Formula  Symmetry  Theory  Remark  Result
CsSrInI6  P312  optB88-vdW  doubtful: it relaxed to a cell whose proportions differ from the given one's by over 8%  bulk modulus B0 11 GPa
Ag4Sn  C2/m  TM  doubtful: it includes the strain energy of another functional's geometry  E_f -0.1 eV atom⁻¹
In2GaAl2N5  No. 119  LDA  -  E_f -0.9 eV atom⁻¹
ZrSnO4  No. 19  PBEsol  -  cell volume per atom 11 Å^3/atom